Computed values

Calculations on orthorhombic Ga3AlPAs3 (Pmm2, no. 25) with HSE06 (remark: doubtful: it includes the strain energy of another functional's geometry) yield an energy of formation of -0.52 eV per atom.
Calculations on orthorhombic V5Ge (Cmmm, no. 65) with r2SCAN+SOC (remark: doubtful: it includes the strain energy of another functional's geometry) yield an energy of formation of -0.22 eV per atom.
Calculations on CdMnP (P4/nmm) with PBEsol yield an energy of formation of -0.23 eV per atom.
Calculations on rhombohedral CuIrS2 (R-3m, no. 166) with HSE06 yield an energy of formation of -0.49 eV per atom.
Calculations on monoclinic Pd3NaAg2O6 (P2/m, no. 10) with PBEsol yield an energy of formation of -0.52 eV per atom.
With PBEsol, we obtain for HfGe (Cmcm) an energy of formation of -0.71 eV per atom.
With rVV10, we obtain for rhombohedral SnPt2Se6 (R-3, no. 148) (remark: doubtful: it relaxed to a cell whose proportions differ from the given one's by over 8%) an energy of formation of -0.36 eV per atom.
Calculations on tetragonal Ba4SbP (P4/mmm, no. 123) with LDA yield an energy of formation of -0.90 eV per atom.
With TM, we obtain for trigonal SrYZn2Ga2 (P-3m1, no. 164) (remark: doubtful: it includes the strain energy of another functional's geometry) an energy of formation of -0.50 eV per atom.
Calculations on hexagonal VCu2 (P6/mmm, no. 191) with r2SCAN yield an energy of formation of 0.07 eV per atom.
Calculations on tetragonal AuGaSe2 (I-42d, no. 122) with PET-MAD-S 1.6 (machine-learned potential) yield an energy of formation of -0.37 eV per atom.
Calculations on HfTaAg (P4/nmm) with PBEsol yield an energy of formation of -0.07 eV per atom.
Calculations on Ca2TeH2 (I4/mmm) with r2SCAN yield an energy of formation of -1.15 eV per atom.
With RPA@r2SCAN, we obtain for cubic LiTiRhGe (F-43m, no. 216) an energy of formation of -0.73 eV per atom.
Calculations on GaGeSb2 (R-3m) with LDA yield an energy of formation of 0.06 eV per atom.
With LDA, we obtain for cubic Ca6Sn2NF (Fm-3m, no. 225) an energy of formation of -1.60 eV per atom.
Calculations on rhombohedral LaAgO3 (R-3c, no. 167) with r2SCAN yield an energy of formation of -1.87 eV per atom.
Calculations on rhombohedral Hg2Zn3SSe4 (R3m, no. 160) with r2SCAN yield an energy of formation of -0.59 eV per atom.
With PBEsol, we obtain for monoclinic Hg3SSe2 (C2/c, no. 15) an energy of formation of -0.14 eV per atom.
With HSE06, we obtain for trigonal ZrSiC2 (P3m1, no. 156) (remark: doubtful: it includes the strain energy of another functional's geometry) an energy of formation of -0.06 eV per atom.
With LDA, we obtain for Ni2Si (Fm-3m) an energy of formation of -0.45 eV per atom. As measured, Ni2Si (Pnma) has a formation enthalpy of -140.7 kJ/mol, or -0.4861 eV/atom (298 K).
With PBEsol, we obtain for LaTaO4 (I41/amd) an energy of formation of -3.23 eV per atom.
With WC, we obtain for arsenopyrite-type RuSbTe (remark: doubtful: it includes the strain energy of another functional's geometry) an energy of formation of -0.32 eV per atom.
With r2SCAN, we obtain for RbAuTeSe2 (C2/c) an energy of formation of -0.55 eV per atom.